Simulation summary

Q: What does DFT (r2SCAN) give for La2FeN2 in I4/mmm, #139?
A: The CIE 1976 lightness is 60, the colour parameter a* is -2, the CIE 1976 b* coordinate is -4 and the C* (CIELAB color) is 4.

Task: estimate the r2SCAN+rVV10 result for BaPd2Sb2 in I4/mmm, #139.
Answer: CIE 1976 lightness 70, colour parameter a* 2, CIE 1976 b* coordinate 4 and C* (CIELAB color) 5

Task: estimate the DFT (r2SCAN) result for CoRh3 in Pm-3m, #221.
Answer: CIE 1976 lightness 89, colour parameter a* 1, CIE 1976 b* coordinate 1 and C* (CIELAB color) 1

Task: estimate the DFT (r2SCAN) result for Zr2AuZn in P4/mmm, #123.
Answer: CIE 1976 lightness 76, colour parameter a* 2, CIE 1976 b* coordinate 2 and C* (CIELAB color) 3

Q: What does DFT (r2SCAN) give for Hf2Zr3Rh2 in C2/m, #12?
A: The CIE 1976 lightness is 79, the colour parameter a* is -1, the CIE 1976 b* coordinate is 2 and the C* (CIELAB color) is 2.

Q: What does DFT (r2SCAN) give for CrFePt2 in I-4m2, #119?
A: The CIE 1976 lightness is 82, the colour parameter a* is 0.00, the CIE 1976 b* coordinate is 1 and the C* (CIELAB color) is 1.

Task: estimate the DFT (r2SCAN) result for NbMn4Fe in F-43m.
Answer: CIE 1976 lightness 83, colour parameter a* -1, CIE 1976 b* coordinate 2 and C* (CIELAB color) 2

Task: estimate the DFT (r2SCAN) result for ScMg2Zn9 in R-3m, #166.
Answer: CIE 1976 lightness 84, colour parameter a* -1, CIE 1976 b* coordinate -1 and C* (CIELAB color) 2

Q: What does DFT (r2SCAN) give for Pt2Ga2Bi in I4/mmm, #139?
A: The CIE 1976 lightness is 83, the colour parameter a* is 2, the CIE 1976 b* coordinate is 5 and the C* (CIELAB color) is 5.

Task: estimate the DFT (r2SCAN) result for Nb2VPd in P4/mmm, #123.
Answer: CIE 1976 lightness 85, colour parameter a* -3, CIE 1976 b* coordinate 7 and C* (CIELAB color) 8

Q: What does DFT (r2SCAN) give for HoNiB4 in I4/mmm?
A: The CIE 1976 lightness is 75, the colour parameter a* is 0.00, the CIE 1976 b* coordinate is 6 and the C* (CIELAB color) is 6.

Task: estimate the DFT (r2SCAN) result for MgNi5Ga4 in P4/mmm, #123.
Answer: CIE 1976 lightness 72, colour parameter a* -6, CIE 1976 b* coordinate 2 and C* (CIELAB color) 6